* Ca2In on a Si (110) substrate: r2SCAN interfacial energy γ 0.16 J m⁻²